DFT results

| Formula | Case | Method | Remark | Mean bond length of O bound to 2 cations (at the surface) [Å] | Mean Bader charge of O bound to 2 cations (at the surface) [e] | Mean bond length of O bound to 3 cations (at the surface) [Å] | Mean Bader charge of O bound to 3 cations (at the surface) [e] |
|---|---|---|---|---|---|---|---|
| free-standing ZrO2 slab (parent phase: monoclinic P21/c, orientation: (-101), cation layers: 8) | adsorbate-free (1 × 2) surface unit cell | r2SCAN+rVV10 | not checked against measurements | 2.00 | -1.29 | 2.11 | -1.31 |